the transition state of the gas-phase ligand exchange Ti(N(CH3)2)4 + BCl3 → Ti(N(CH3)2)3Cl + BCl2N(CH3)2 (singlet path) was studied in ωB97X-D3(BJ), where its length of the forming B–N bond equals 1.47 angstrom and its Mayer bond order (MBO) of the B–N bond being formed equals 1.06.

Within B3LYP-D4/C-PCM, the fourth transition state in the aqueous cleavage of the B-N bond of B(NH2)2-NHB(NH2)2 (a cluster model of boron nitride) by water (3 further explicit waters, in pure water, associative path; at this point: B-N breaks) is found to have a boron–nitrogen separation along the bond to the leaving group of 2.084 angstrom and an abs(ν$_{imag}$) of 249 1/cm.